DFT results

[PBE0] ordered InP0.25As0.75 (space group Pmn21), neutral As-on-P antisite defect, 32 atoms per supercell: theoretical largest eigenvalue gap in the neighborhood of the Fermi level = 1.233 eV, theoretical highest occupied to lowest unoccupied eigenvalue gap = 1.233 eV
[HSE06] CdMg4Se6Zn (space group P2/m), neutral Cd vacancy defect, 48 atoms per supercell: theoretical largest eigenvalue gap in the neighborhood of the Fermi level = 1.504 eV, theoretical highest occupied to lowest unoccupied eigenvalue gap = 0.000 eV
[r2SCAN-L] In3AlP2Sb2 (space group Amm2), neutral P-on-Sb antisite (next to 4 In), 32-atom cell: theoretical largest eigenvalue gap in the neighborhood of the Fermi level = 0.316 eV, theoretical highest occupied to lowest unoccupied eigenvalue gap = 0.316 eV
[HSE06] NbO5V (space group Pnma): theoretical largest eigenvalue gap in the neighborhood of the Fermi level = 3.268 eV, theoretical highest occupied to lowest unoccupied eigenvalue gap = 3.268 eV